r²SCAN+rVV10 with HSE06 band edges predicts that a selenium antisite on the zinc site in ordered Cd0.25Zn0.75Se (P-4m2) (Wyckoff 1d, x = 0, y = 0, z = 0.5, most favourable chemical potentials for this defect) has a formation energy in the +2 charge state with the Fermi level at the valence band maximum of 0.92 eV, a formation energy in the +1 charge state with the Fermi level at the valence band maximum of 1.07 eV, a formation energy in the 0 charge state with the Fermi level at the valence band maximum of 1.70 eV, a formation energy in the -1 charge state with the Fermi level at the valence band maximum of 3.39 eV and a formation energy in the -2 charge state with the Fermi level at the valence band maximum of 5.12 eV.